Computed values

Formula & System & Method & Remark & Nearest Ir neighbour distance from the Co solute [Å] & Atoms-in-molecules (AIM) charge of the Co solute atom [e] & Hirshfeld magnetic moment on the Co solute atom [μB] & Voronoi polyhedral volume of the Co solute atom [Å3] \\
\hline
Co at the Ir(111)/bcc Ta(110) coincidence interface & most stable site, one solute atom per 0.77 nm², matched at 6:5 surface cells, rotated by 19.5°, Ta strained by 0.8% and -1.3% & r²SCAN & an idealized interface, with no sites tried inside the Ta & 2.64 & 0.60 & 1.94 & 14.0 \\